First-principles data

| Compound | System | Method | Remark | Thermochemical threshold energy at 0 K [eV] |
|---|---|---|---|---|
| gas-phase ion-pair formation e⁻ + SnMe(NMe2)3 → Sn(NMe2)3⁺ + CH3⁻ + e⁻ | - | B2GP-PLYP-D3(BJ)//ωB97X-D3(BJ) | not checked against measurements | 8.87 |
| dissociative attachment process e + CoH2Cl → Cl + CoH2⁻ in the gas phase | - | r2SCAN-D4//ωB97X-D3(BJ) | not checked against measurements; a ground state's spin is unsure; a species has a lower, rearranged form | 1.20 |
| TiCl4⁻ + CO channel of dissociative attachment to TiCl4(CO) in the gas phase | - | PBE0-D3(BJ)//ωB97X-D3(BJ) | not checked against measurements | -2.79 |
| dissociative ionization of gas-phase CrF2 by electron impact to give CrF⁺ + F + 2e⁻ | - | ωB97M-V//ωB97X-D3(BJ) | not checked against measurements | 13.11 |
| dissociative electron capture by gaseous TiCl(OH) to give Ti(OH) + Cl⁻ | - | CCSD(T)//ωB97X-D3(BJ) | not checked against measurements; a ground state's spin is unsure | 1.83 |
| gas-phase dissociative electron attachment e⁻ + SnMe3(SiMe3) → SnMe3 + SiMe3⁻ | - | ωB97M-V//ωB97X-D3(BJ) | not checked against measurements | 2.06 |
| gas-phase electron-impact dissociative ionization GaO(OH) + e⁻ → O⁺ + Ga(OH) + 2e⁻ | - | r2SCAN-D4//ωB97X-D3(BJ) | not checked against measurements | 17.07 |
| the gas-phase dissociative electron attachment e⁻ + Si(OH)2(OMe)2 → Si(OH)2(OMe) + OCH3⁻ | - | r2SCAN-D4//ωB97X-D3(BJ) | not checked against measurements | 3.56 |
| gas-phase dissociative electron attachment e⁻ + Ta(NtBu)(OH)2 → Ta(OH)2 + NtBu⁻ | - | ωB97M-V//ωB97X-D3(BJ) | not checked against measurements; a ground state's spin is unsure | 5.28 |
| EI fragmentation RhH(PF3)4 + e⁻ → [PF3]⁺ + RhH(PF3)3 + 2e⁻ (gas phase) | - | r2SCAN-D4//ωB97X-D3(BJ) | not checked against measurements | 12.50 |
| electron-induced fragmentation of a free InCl2(NSi2H6) molecule into InCl2 + NSi2H6⁺ + 2e⁻ with the ion in a rearranged structure | - | r2SCAN-D4//ωB97X-D3(BJ) | not checked against measurements | 8.94 |
| the gas-phase dissociative ionization e⁻ + Nb(NH2) → Nb + NH2⁺ + 2 e⁻ | - | PBE0-D3(BJ)//ωB97X-D3(BJ) | not checked against measurements | 14.89 |
| the gas-phase dissociative ionization e⁻ + n-C3F7OCH3 → n-C3F7⁺ + OCH3 + 2 e⁻ | parent molecule: heptafluoropropyl methyl ether | PBE0-D3(BJ)//ωB97X-D3(BJ) | - | 13.17 |
| gas-phase electron-impact dissociative ionization RhOI2 + e⁻ → O⁺ + RhI2 + 2e⁻ | - | r2SCAN-D4//ωB97X-D3(BJ) | not checked against measurements; a ground state's spin is unsure | 17.85 |
| dissociative attachment process e + BiF3 → F + BiF2⁻ in the gas phase | - | PBE0-D3(BJ)//ωB97X-D3(BJ) | not checked against measurements; a ground state's spin is unsure | 2.52 |
| gas-phase dissociative ionization e⁻ + Mo(NtBu)Me2 → MoMe2 + NtBu⁺ (rearranged) + 2 e⁻ | - | B2GP-PLYP-D3(BJ)//ωB97X-D3(BJ) | not checked against measurements | 10.81 |
| the gas-phase dissociative electron attachment e⁻ + AsOI2 → AsOI + I⁻ | - | B2GP-PLYP-D3(BJ)//ωB97X-D3(BJ) | not checked against measurements | -2.59 |
| the gas-phase dissociative ionization e⁻ + Sn(NHMe)4 → Sn(NHMe)3 + NHMe⁺ (rearranged) + 2 e⁻ | - | ωB97M-V//ωB97X-D3(BJ) | not checked against measurements | 8.68 |
| dissociative ionization of gaseous Al(SiH3)Cl2 to AlCl2⁺ + SiH3 + 2e⁻ by electron impact | - | r2SCAN-D4//ωB97X-D3(BJ) | not checked against measurements | 10.74 |
| the gas-phase dissociative electron attachment e⁻ + i-C3F7OCH3 → CF3CF(O)CF3 + CH3⁻ | parent molecule: heptafluoroisopropyl methyl ether | B2GP-PLYP-D3(BJ)//ωB97X-D3(BJ) | not checked against measurements | 3.73 |
| gas-phase dissociative ionization e⁻ + InH(NMe2) → InH⁺ + NMe2 + 2 e⁻ | - | CCSD(T)//ωB97X-D3(BJ) | not checked against measurements | 9.14 |
| dissociative ionization channel e⁻ + SnH2(CF3)(g) → SnH2⁺(g, loosely bound fragments) + CF3(g) + 2 e⁻ | - | B2GP-PLYP-D3(BJ)//ωB97X-D3(BJ) | not checked against measurements | 9.22 |
| the gas-phase dissociative ionization e⁻ + BCl2(OEt) → BCl(OEt)⁺ + Cl + 2 e⁻ | - | PBE0-D3(BJ)//ωB97X-D3(BJ) | not checked against measurements | 11.57 |
| gas-phase electron-impact dissociative ionization TaI2 + e⁻ → I⁺ + TaI + 2e⁻ | - | B2GP-PLYP-D3(BJ)//ωB97X-D3(BJ) | not checked against measurements; includes a large, rough spin-orbit shift; a ground state's spin is unsure | 14.43 |